DFT results

With PBEsol, we obtain for AgCuAl2Te4 (space group I-42m) (remark: doubtful) a mean electronic relative permittivity of 10.12 and a long-wavelength refractive index (mean over directions) of 3.182. With LDA, we obtain for InGa2AsSb2 (space group P3m1) (-2.4% isotropic strain within the (0001) plane) a volume of 27.0 Å³ per atom. Calculations on K2LaBiSe4 (space group P2/m) with PET-MAD-S 1.6 (machine-learned potential) yield an elastic Debye temperature of 209.9 K. With PBEsol, we obtain for SrSc2TiO6 (space group P-3m1) (fixed SrSc2HfO6 cell) a mean distance to the nearest neighbour of 2.080 Å and a mean distance from the Ti site to its 8 nearest neighbours of 2.157 Å. With SCAN+rVV10, we obtain for CaPdAlGe (space group R3m) (remark: doubtful: it includes the strain energy of another functional's geometry) a formation energy of -0.73 eV per atom. Calculations on Ti2ZrN3 (space group I4/mmm) with r2SCAN yield a volume of 10.5 Å³ per atom. With PET-OMAD-S (machine-learned potential), we obtain for Al2CO (space group I-42d) (under uniaxial strain of +2% in the [100] direction) a volume of 11.2 Å³ per atom. With HSE06, we obtain for Sc3AlO6 (space group P-3m1) a theoretical smallest direct gap of 5.064 eV. Calculations on AuRhO2 (space group P6_3/mmc) with r2SCAN yield a theoretical band gap of 0.72 eV. With vdW-DF-cx, we obtain for CaAuGe (space group P6_3/mmc) (fixed CaPtGe cell) a density of states within about 0.2 eV of the Fermi level of 0.737 states/eV per atom. With HSE06, we obtain for MnAg2 (space group P4/nmm) (on the lattice of TiAg2) a density of states within about 0.2 eV of the Fermi level of 0.338 states/eV per atom, a spin polarisation near the Fermi level of -27.58 % and a largest spin moment on one atom of 4.407 μB. With r2SCAN, we obtain for Al5InAs6 (space group P-31m) a theoretical band gap of 0.00 eV. With BLYP, we obtain for CaGaAlS4 (space group P4/nbm) a theoretical band gap of 2.18 eV. With DD-r2SCANH, we obtain for MgAg2SiS4 (space group I-42m) a theoretical smallest direct gap of 3.150 eV. Calculations on Bi2Te2O7 (space group C2/m) with HSE06+BSE yield a refractive index at 589 nm with excitons of 2.336. With r2SCAN+rVV10+SOC, we obtain for BaPbLu4O8 (space group Amm2) a theoretical band gap of 3.03 eV.